{"formula": "CrPdAs", "sg": "Pnma, orthorhombic", "case": "(010) slab, 5.7 Å thick film", "xc": "GGA-PBEsol", "work function [eV]": 4.7}
{"formula": "Sc4RhPd2Ga", "sg": "R-3m, rhombohedral", "case": "(10-10) slab, 4.0 Å thick film", "xc": "HSE", "work function [eV]": 3.3}